Calculated properties

Within GGA-PBEsol, a manganese dopant on a lead site (Mn(Pb)) in antiperovskite Ca3PbO in #221 (1 of 8 replaced) (remark: doubtful: the moment doesn't fit the electron count, so bands are partly filled on this k-mesh) is found to have a net spin moment of the cell of 4.316 μB and a largest spin moment on one atom of 4.388 μB.

Within HSE, a gallium dopant on a zinc site (Ga(Zn)) (4-fold site) in tetragonal Zn2TiO4 in #91 (1 of 8 replaced) is found to have a theoretical gap between filled and empty levels of 0.975 eV.

Within MACE-MPA-0 (machine-learned potential), the (1 0 0) facet of tetragonal CeRh2P2 in #129 (t_film = 6.2 Å) is found to have a surface energy of 1.08 J/m2.

Within GGA-PBEsol, the (1 1 0) facet of orthorhombic MoPAs in #36 (t_film = 12.4 Å) is found to have a work function of 5.00 eV.